{"formula": "amorphous SiO₂ surface bearing 4.1 OH per square nanometre", "case": "etch step (*O)3SiF + HCl(g) → (*O)2SiClF + *OH (HCl breaking the Si-O back bond), 1.45 nm² cell, Si site starting with one 1.59 Å bond to F and 1.60, 1.63 and 1.63 Å bonds to O", "xc": "HSE06-D3(BJ)//r2SCAN+rVV10", "remark": "not checked against measurements; one patch of a glass that a learned potential made; one site of one small amorphous model; the reference surface relaxed to a lower form; the surface is metastable, as it has a lower form", "reactant adsorption energy before reaction (negative means binding) [eV]": -0.45, "reaction energy with the separated reactants as the zero of energy [eV]": -0.55, "reaction energy relative to the separated reactants, at the most favorable site found [eV]": -1.08}
{"formula": "β-phase Si₃N₄(0001) with mixed surface termination, 6.0 NH₂ plus 6.0 NH per nm²", "case": "etch step (*N)SiF3 + HCOOH(g) → *NH + SiF3(OCHO)(g) (HCOOH breaking the last Si-N back bond; once the site has reacted with 2 HF), 1.50 nm² surface cell", "xc": "RPBE//r2SCAN+rVV10", "remark": "not checked against measurements", "reactant adsorption energy before reaction (negative means binding) [eV]": -0.17, "net reaction energy including product desorption, relative to the separated reactants [eV]": -0.51, "E(adsorbed products) − E(separated reactants) [eV]": -0.35, "energy change on desorption of the gaseous product [eV]": -0.15}